First-principles data

1. AlTi₄Se₄S₄ (space group #216): r2SCAN elastic stiffness C11 91.6 GPa, elastic stiffness C12 43.7 GPa, elastic stiffness C44 38.1 GPa
2. C4H7BrINS2 (space group Cc): r²SCAN+rVV10 elastic stiffness C44 4.8 GPa, elastic stiffness C55 5.4 GPa, elastic stiffness C66 10.7 GPa, elastic stiffness C15 0.9 GPa, elastic stiffness C25 -0.3 GPa, elastic stiffness C35 0.1 GPa
3. Cd₂GeAs₄ (space group #62): r2SCAN elastic stiffness C44 22.0 GPa, elastic stiffness C55 22.9 GPa, elastic stiffness C66 16.2 GPa
4. C₂₄H₂₄N₆O₈S₂Zn (space group #2): r²SCAN+rVV10 elastic stiffness C45 -5.9 GPa, elastic stiffness C46 1.5 GPa, elastic stiffness C56 -4.2 GPa
5. Ca₂InAlSe₅ (space group #36): r²SCAN+rVV10 elastic stiffness C44 22.2 GPa, elastic stiffness C55 31.3 GPa, elastic stiffness C66 23.0 GPa
6. HfNb₄Mo₅ (space group #123): r2SCAN elastic stiffness C11 346 GPa, elastic stiffness C12 146 GPa, elastic stiffness C13 138 GPa, elastic stiffness C33 341 GPa, elastic stiffness C44 43.1 GPa, elastic stiffness C66 42.7 GPa
7. Sr₃Mn₂O₆ (space group #167): r²SCAN+U elastic stiffness C11 217 GPa, elastic stiffness C12 79.2 GPa, elastic stiffness C13 56.9 GPa, elastic stiffness C33 273 GPa, elastic stiffness C44 61.0 GPa, elastic stiffness C14 1.1 GPa
8. Y₈RuCu₂ (space group #12): r2SCAN elastic stiffness C44 30.9 GPa, elastic stiffness C55 15.0 GPa, elastic stiffness C66 32.4 GPa, elastic stiffness C15 -2.0 GPa, elastic stiffness C25 1.9 GPa, elastic stiffness C35 -7.3 GPa
9. SrMg₆Sn₂ (space group #123): r2SCAN elastic stiffness C11 80.7 GPa, elastic stiffness C12 13.1 GPa, elastic stiffness C13 26.6 GPa, elastic stiffness C33 72.3 GPa, elastic stiffness C44 23.6 GPa, elastic stiffness C66 24.2 GPa
10. Y₃ZrAl₈ (space group #156): r2SCAN elastic stiffness C11 198 GPa, elastic stiffness C12 40.0 GPa, elastic stiffness C13 48.0 GPa, elastic stiffness C33 165 GPa, elastic stiffness C44 77.4 GPa, elastic stiffness C14 0.5 GPa
11. C11H16Cl2CuN4 (space group P-1): r²SCAN+rVV10 elastic stiffness C44 13.5 GPa, elastic stiffness C55 6.4 GPa, elastic stiffness C66 6.3 GPa, elastic stiffness C14 -3.4 GPa, elastic stiffness C15 2.4 GPa, elastic stiffness C16 -3.2 GPa
12. HfNb₃B₄ (space group #25): r2SCAN elastic stiffness C11 522 GPa, elastic stiffness C12 147 GPa, elastic stiffness C13 126 GPa, elastic stiffness C22 476 GPa, elastic stiffness C23 134 GPa, elastic stiffness C33 459 GPa